Simulation summary

Formula	System	Theory	Remark	ΔG°(25 °C) [kJ/mol]
aqueous conversion of [Ce(NO3)(OH)(H2O)6]⁺ (distorted tricapped trigonal prismatic, doublet, ligand bound by 2 O) to [Ce(NO3)(OH)(H2O)4]⁺ (pentagonal bipyramidal, doublet, ligand bound by 2 O)	balanced by liquid water; ligand, in any protonation state: nitrate	PBE0-D3(BJ)/SMD//B3LYP-D4 with no outer waters	not checked against measurements	0.8
aqueous conversion of [GeF3(OH)2]⁻ (trigonal bipyramidal, singlet) to [GeF3(OH)2(H2O)]⁻ (octahedral, singlet)	liquid water as the balancing species	r²SCAN-D4/SMD//B3LYP-D4 with no outer waters	not checked against measurements	21.6
aqueous conversion of [Sb(C2H6O7P2)(OH)(H2O)] (seesaw, singlet, ligand bound by 2 phosphoryl O, protonated at alcohol O and phosphoryl O ×2) to [Sb(C2H5O7P2)(H2O)2] (square pyramidal, singlet, ligand bound by 1 alcohol O and 2 phosphoryl O, protonated at phosphoryl O ×2)	balanced by liquid water; ligand, in any protonation state: 1-hydroxyethane-1,1-diphosphonate	PBE0-D3(BJ)/SMD//B3LYP-D4 with no outer waters	not checked against measurements	8.1
the aqueous conversion of [Ce(C2H3O2)(OH)(H2O)5]⁺ (distorted dodecahedral, doublet, ligand bound by 2 carboxyl O) to [Ce(C2H3O2)(OH)(H2O)4]⁺ (pentagonal bipyramidal, doublet, ligand bound by 2 carboxyl O)	balanced by liquid water; ligand, in any protonation state: acetate	ωB97M-V/SMD//B3LYP-D4 with no outer waters	not checked against measurements	2.0
aqueous conversion of [Ti(C2H5O2)(OH)3] (distorted trigonal bipyramidal, singlet, ligand bound by 1 alcohol O and 1 alcohol OH, protonated at coordinated alcohol O) to [Ti(C2H5O2)(OH)3(H2O)] (octahedral, singlet, ligand bound by 1 alcohol O and 1 alcohol OH, protonated at coordinated alcohol O)	balanced by liquid water; ligand, in any protonation state: ethylene glycol	r²SCAN-D4/SMD//B3LYP-D4 with no outer waters	not checked against measurements	13.1
aqueous conversion of [As(HO2)3(OH)3]⁻ (octahedral, singlet, ligand bound by 3 O, protonated at O ×3) to [AsO(HO2)3(OH)]⁻ (trigonal bipyramidal, singlet, ligand bound by 3 O, protonated at O ×3)	balanced by liquid water; ligand, in any protonation state: peroxide	PBE0-D3(BJ)/SMD//B3LYP-D4 with no outer waters	not checked against measurements	2.7
the aqueous conversion of [GaF3(OH)(H2O)2]⁻ (octahedral, singlet) to [GaF3(OH)]⁻ (tetrahedral, singlet)	balanced by liquid water	ωB97M-V/SMD//B3LYP-D4 with 12 explicit outer waters and a learned potential's vibrations	not checked against measurements; unsure by about 10 kJ/mol	36.0
aqueous conversion of [RuF3(H2O)3]⁺ (octahedral, triplet) to [RuF3(H2O)4]⁺ (capped octahedral, singlet)	liquid water as the balancing species	LC-ωPBE-D3(BJ)/SMD//B3LYP-D4 with no outer waters	not checked against measurements	114.9
the aqueous conversion of [CeCl(OH)(H2O)6]⁺ (dodecahedral, doublet) to [CeCl(OH)(H2O)4]⁺ (octahedral, doublet)	balanced by liquid water	ωB97M-V/SMD//B3LYP-D4 with no outer waters	not checked against measurements	9.6
the aqueous conversion of [MoO(OH)3(H2O)] (distorted trigonal bipyramidal, doublet) to [MoO(OH)3(H2O)2] (octahedral, doublet)	balanced by liquid water	r²SCAN-D4/SMD//B3LYP-D4 with no outer waters	not checked against measurements	11.6
the aqueous conversion of [Ce(C2H3O2)(H2O)7]²⁺ (capped square antiprismatic, doublet, ligand bound by 2 carboxyl O) to [Ce(C2H3O2)(H2O)8]²⁺ (capped square antiprismatic, doublet, ligand bound by 1 carboxyl O)	balanced by liquid water; ligand, in any protonation state: acetate	ωB97M-V/SMD//B3LYP-D4 with 12 explicit outer waters and a learned potential's vibrations	not checked against measurements; unsure by about 10 kJ/mol	7.0
aqueous conversion of [Bi(C6H5N3)(H2O)7]³⁺ (dodecahedral, singlet, ligand bound by 1 ring N, protonated at ring N) to [Bi(C6H5N3)(H2O)7]³⁺ (square antiprismatic, singlet, ligand bound by 1 ring N, protonated at ring N)	ligand, in any protonation state: benzotriazole	ωB97M-V/SMD//B3LYP-D4 with 12 explicit outer waters and a learned potential's vibrations	not checked against measurements; unsure by about 10 kJ/mol	4.0